Computed values

Calculations on Sr2NiF6 (No. 164) with PBEsol+DMFT yield a largest persistent d-electron local moment in the paramagnet of 1.928 μB and a largest instantaneous d-electron local moment of 1.946 μB.
With HSE06 hybrid DFT, we obtain for the CoNi2 (001) surface (No. 71) (7.3 Å thick) a computed band-gap energy of 0.00 eV.
With DFT-LDA, we obtain for the AuPb3 (110) surface (No. 121) (8.5 Å thick) (remark: doubtful: it includes the strain energy of another functional's geometry) a surface energy per unit area of 0.62 J/m².
Calculations on a substitutional nickel impurity at the iridium site in Zr5Ir3 (No. 193) (substitution level 1/12) with BEEF-vdW yield a density of states within about 0.4 eV of the Fermi energy of 0.931 states/eV per atom.
Calculations on Ni substituting for V in SrVO2H (P4/mmm) (1 in 8) with HSE06 hybrid DFT (remark: doubtful: it includes the strain energy of another functional's geometry) yield a substitutional energy of 3.21 eV.
Calculations on a (001)-cut slab of Fe2PdNi6 (thickness t ≈ 7 Å (ordered-cell indices), Pt substitution at the outermost Ni sites) with GGA-PBEsol yield a density of states within about 0.2 eV of the Fermi energy of 1.092 states/eV per atom, a degree of spin polarisation around E_F of -66.85 % and a maximum atom-resolved spin moment of 2.959 μB.
Calculations on the CoNi3Cu2 (11-20) surface (No. 156) (7.4 Å thick) with HISS yield a computed band-gap energy of 0.00 eV.
Calculations on the Nb8Co (100) surface (No. 139) (14.4 Å thick) with GGA-PBEsol yield a surface energy per unit area of 2.80 J/m².
Calculations on a (101)-oriented surface of Z phase (NbCrN) (8.3 Å thick) with HSE06 hybrid DFT (remark: doubtful: it includes the strain energy of another functional's geometry) yield a surface energy per unit area of 3.81 J/m².
Calculations on a two-dimensional (2D) nanosheet of orthorhombic silicon diarsenide (number of layers: 2) with DFT-LDA yield an electron affinity of 4.00 eV.
With GGA-PBEsol, we obtain for a neutral hydrogen interstitial in Cd6SSe4Te (No. 8) (36-atom cell, chemical potentials of the pure elements) a formation enthalpy of 1.43 eV.
With r2SCAN meta-GGA, we obtain for a neutral molybdenum vacancy (site 2 of 2) in TiMo2Si2C5 (No. 160) (40-atom supercell) an average outward movement of the atoms coordinating the defect site of 0.223 Å and a displacement d_max of the most displaced host atom of 0.401 Å.